According to r2SCAN, the (0001) surface of Na2Th8(CN2)5N8 [R-3m] has a semilocal electron affinity of -0.16 eV and a semilocal ionisation energy of 2.00 eV.
At the r²SCAN+rVV10 level, the Ca3Cd7(OH)10Cl10(001) surface [P2_1/m] shows a semilocal electron affinity of 2.94 eV and a semilocal ionisation energy of 6.79 eV.
According to r2SCAN, the (100) surface of LaLuO3 [Pnma] has a semilocal electron affinity of 0.88 eV and a semilocal ionisation energy of 5.62 eV.
According to r2SCAN, the Y2MgGeO6(10-10) surface [R3] (remark: a learned potential puts a cut that couldn't be used 0.13 J/m² lower) has a semilocal electron affinity of 0.47 eV and a semilocal ionisation energy of 5.99 eV.
At the r2SCAN level, the K2Ra2BaO4(010) surface [Cm] shows a semilocal electron affinity of 1.58 eV and a semilocal ionisation energy of 2.82 eV.
According to r²SCAN+rVV10, the LaAlN2(110) surface [I-42d] (remark: about 1.0 eV less on a face of like energy) has a semilocal electron affinity of 0.76 eV and a semilocal ionisation energy of 3.31 eV.
At the r²SCAN+rVV10 level, the (100) surface of AgGa11O12F12 [C2] shows a semilocal electron affinity of 7.41 eV and a semilocal ionisation energy of 8.62 eV.
At the r²SCAN+rVV10 level, the Mg2GaPN4(110) surface [Pmn2_1] shows a semilocal electron affinity of 1.37 eV and a semilocal ionisation energy of 4.50 eV.
At the r²SCAN+rVV10 level, the BaGeB2O6(101) surface [I4/m] (remark: the crystal distorts in a learned potential) shows a semilocal electron affinity of 2.37 eV and a semilocal ionisation energy of 7.24 eV.
According to r²SCAN+rVV10, the Mg3Nb6O11(0001) surface [P-3m1] has a semilocal electron affinity of 2.93 eV and a semilocal ionisation energy of 3.41 eV.
According to r²SCAN+rVV10, the Bi2Cr5O18(10-2) surface [P1] (remark: from the mean of two faces 0.3 eV apart) has a semilocal electron affinity of 5.68 eV and a semilocal ionisation energy of 7.84 eV.
According to r²SCAN+rVV10, the (010) surface of CdBe2Se3 [Fdd2] has a semilocal electron affinity of 3.08 eV and a semilocal ionisation energy of 5.98 eV.